formula  symmetry  functional  remark  net spin moment [μ_B/atom]
Cd3Al2F12  Ia-3d  r²SCAN+rVV10  -  0.00
Ba2LaYPd4  Pm  DFT (r2SCAN)  -  0.00
YZrRe3Os  P63mc  DFT (r2SCAN)  -  0.00
ScZr2HgB5  P-3m1  DFT (r2SCAN)  -  0.00
magnesium pyrosulfate  P1  DFT (r2SCAN)  -  0.00
CdI2-type platinum dioxide  -  DFT (r2SCAN)  -  0.00
Fe3CoB4  Pmm2  DFT (r2SCAN)  -  0.32
CdTa27WSi8N40  R3m  DFT (r2SCAN)  -  0.00
Ba2CBi  I-42d  r²SCAN+rVV10  -  0.00
Ba3SnO4  Pmn21  hybrid DFT (HSE06)  -  0.00
Lu11CuTa4O28  P1  r²SCANh  -  0.00
La12Pd24Zn8Ga  Pm-3m  DFT (r2SCAN)  -  0.00
Ga2SiTe  P-4m2  DFT (PBEsol)  -  0.00
Th3UC4  Cmmm  DFT (r2SCAN)  the magnetic order is undecided  0.00
AuWSbO6  P42/mnm  r²SCAN+U  -  0.00
Y3Ga3V2O12  Ia-3d  DFT (r2SCAN)  the magnetic order is undecided  0.20